{"compound": "CaHf2Zr3N6", "space_group": "C2/m", "method": "r²SCAN", "luminous transmittance of a 10 nm thick film [%]": 77, "spectral extent of optical hyperbolicity [eV]": 0.00, "absorptive part ε2 of the interband dielectric function averaged from 800 to 2500 nm": 27}
{"compound": "V3GaCN", "space_group": "P-3m1", "method": "r²SCAN", "fractional change in magnetic moment per fractional change in volume": 4.17, "inverse volume compressibility [GPa]": 187}